compound  space group  case  method  remark  result
Pt3Hf2S7Se3  -  neutral Se vacancy (site 1 of 3) in a sheet, simulation box of 30 atoms  HSE06 hybrid DFT  doubtful  electron affinity (EA) 4.57 eV
Ta2Zr4C5  C2/m, no. 12  C-site Ge (site 2 of 3), 1 out of 15  MS-B86bl  -  average DOS within approximately ±0.4 eV of the Fermi level 0.294 states/eV per atom
MgB4  Pnma, no. 62  -  HSE06 hybrid DFT  -  calculated largest E_g near the Fermi energy 0.703 eV; calculated occupied-unoccupied gap 0.703 eV
InCo3N  Pm-3m  -  GGA-PBEsol  -  average DOS within approximately ±0.4 eV of the Fermi level 0.804 states/eV per atom; spin polarization around the Fermi energy -36.22 %; maximum site-projected spin moment 0.858 μB
BiAsSe2S  C2/m, no. 12  -  rev-vdW-DF2  -  V/N 24.9 Å³ per atom
InCsBr3  Fm-3m, no. 225  (1 1 0)-oriented surface, film thickness 8.0 Å  HISS  -  calculated band gap 2.95 eV
Au3CuZr2  P4mm, no. 99  -  r2SCAN meta-GGA  -  V/N 18.0 Å³ per atom
InSiTe3  P-31m  Be substituting for In, 1 in 6  rVV10  -  cell length a 7.132 angstrom; length of lattice vector c 7.136 angstrom; average nearest-neighbor distance at the 6-coordinate dopant site 2.838 angstrom; per-atom volume change ΔV/V_0 -2.627 %
ZnNaKSe2  C2/c, no. 15  (0 0 1)-oriented surface, film thickness 5.4 Å  r2SCAN meta-GGA  -  surface formation energy 0.29 J/m^2
Zr2NaAsTe2  R-3m, no. 166  neutral Na antisite on the Te site, simulation box of 24 atoms  HSE06 hybrid DFT  -  average DOS within approximately ±0.4 eV of the Fermi level 0.208 states/eV per atom
CuK2O2  -  (110) thin film, approximately 11 Å thick, indexed in the ordered unit cell, with Hg on the outermost Cu sites  SCAN+rVV10  -  net magnetization 0.10 μB/atom
NbRb2Cl6  Fm-3m, no. 225  Cl-site S, 1 out of 24  r²SCAN+SOC  -  average DOS within approximately ±0.4 eV of the Fermi level 0.676 states/eV per atom
D019 Ir3Mo  -  -  r²SCAN+SOC  doubtful: it includes the strain energy of another functional's geometry  formation energy per atom -0.35 eV per atom
Zn3Cu2Ta  P4/mmm, no. 123  (1 1 0)-oriented surface, film thickness 6.0 Å  r²SCAN+SOC  doubtful: it includes the strain energy of another functional's geometry  surface formation energy 1.81 J/m^2
Pd2SrAsP3  Imm2, no. 44  -  GGA-PBEsol  -  formation energy per atom -0.60 eV per atom
Cd6SSe2Te3  C222, no. 21  -  DD-r²SCANH  -  calculated largest E_g near the Fermi energy 1.408 eV; calculated occupied-unoccupied gap 1.408 eV
TlAl3Au4Ti4  P-43m, no. 215  -  r2SCAN meta-GGA  -  calculated band gap 0.73 eV
CrB-type NbB  Cmcm, no. 63  (1 0 0)-oriented surface, film thickness 6.6 Å  GGA-PBEsol  -  surface formation energy 4.15 J/m^2
Al12Mo3Ti  Cm, no. 8  Mo-site W (site 1 of 3), 1 out of 6  r2SCAN meta-GGA  doubtful: the average over energy may be far from the value at the Fermi level itself, and can even change the other way  average DOS within approximately ±0.4 eV of the Fermi level 0.359 states/eV per atom
BiAs3Se6  P21/m, no. 11  -  PET-MAD-S 1.6 (machine-learned potential)  without LO-TO splitting  highest optical phonon frequency at Γ 255 1/cm
RhMnSrGe2  I-4m2, no. 119  (1 0 0)-oriented surface, film thickness 4.1 Å  HSE06 hybrid DFT  -  average DOS within approximately ±0.2 eV of the Fermi level 0.533 states/eV per atom; spin polarization around the Fermi energy 13.00 %; maximum site-projected spin moment 4.222 μB
Zn3BeSe4  R3m, no. 160  (11-20)-oriented surface, film thickness 9.7 Å  vdW-DF3-opt1  -  electron affinity (EA) 3.96 eV
Al7Sr2Si  P-4m2, no. 115  neutral Al vacancy (site 4 of 5), simulation box of 40 atoms  r2SCAN meta-GGA  -  average DOS within approximately ±0.4 eV of the Fermi level 0.285 states/eV per atom
Y3ScC2Se2  P3m1  -  HSE06 hybrid DFT  -  V/N 19.2 Å³ per atom